Simulation summary

Formula & Symmetry & Functional & Result \\
\hline
LaYMg2Au4 & R-3m & r²SCAN & principal EFG component V$_{zz}$ at the La site -4.91 ×10²¹ V/m²; asymmetry parameter of the electric field gradient at La 0.00; La NQCC (absolute value) 24.5 MHz; position of the highest-frequency peak in the lanthanum NQR spectrum 5.24 MHz; principal EFG component V$_{zz}$ at the Y site -2.41 ×10²¹ V/m²; asymmetry parameter of the electric field gradient at Y 0.00 \\
Ba$_{2}$MgZrS$_{5}$ & Cmc2$_{1}$ & r2SCAN+rVV10 & E$_{hull}$ 39 meV per atom; crystal binding energy relative to isolated atoms 5.16 eV atom⁻¹; ρ$_{calc}$ 4.02 g/cm³ \\
monoclinic thallium uranium chloride Tl2UCl6 & P21/c & r2SCAN+U & VB effective density of states at 300 K 4.8e+20 cm⁻³; separation of the two highest valence bands in the VBM spin channel 0.00 eV; absolute energy difference between the majority- and minority-spin VBMs 1.13 eV \\
FrH2 & C2/m & r2SCAN+rVV10 & electron effective mass m$_{n}$* (density of states) 2.2 m_0; N$_{c}$ at 300 K 8e+19 cm⁻³; splitting between the lowest and second-lowest conduction bands 1.19 eV; m$_{h}$* 1.2 m_0; density of states effective mass of holes 2.3 m_0; VB effective density of states at 300 K 8.5e+19 cm⁻³ \\
CoCl$_{2}$·2H$_{2}$O & C2/m & r2SCAN+U+rVV10 & electron effective mass along the c axis 41 m_0 \\
NH$_{4}$AgWS$_{4}$ & I$\bar{4}$ & r2SCAN+rVV10 & ρ$_{calc}$ 3.98 g/cm³ \\
Ca2YSe3 & P-3m1 & r2SCAN+rVV10 & C$_{abs}$/V of a small sphere in water (400–700 nm) 5.1 μm²/μm³; C$_{abs}$/V of a small sphere in water (700–1350 nm) 27 μm²/μm³ \\
MoNi2Rh & Pmmn & r²SCAN & ε′(633 nm) -0.71; dielectric loss factor ε″ at 633 nm wavelength 51 \\